First-principles data

* Ti₅Zr₃N₄ (Imm2, no. 44): HSE06 polycrystalline longitudinal sound velocity 7.866 km/s, speed of sound (shear waves, polycrystal) 4.449 km/s, Debye temperature from elastic wave velocities 618.4 K
* La₃Y₂LuSb₃Bi₃ (Cm, no. 8): PBEsol polycrystalline longitudinal sound velocity 3.613 km/s, speed of sound (shear waves, polycrystal) 2.022 km/s, Debye temperature from elastic wave velocities 211.9 K